DFT results

[PBE+D3] InAl2N3 (P3m1, no. 156), -1.5% biaxial strain in the (0001) plane: calculated energy gap = 1.15 eV
[PBEsol] YTiSn (P4/nmm, no. 129): calculated energy gap = 0.00 eV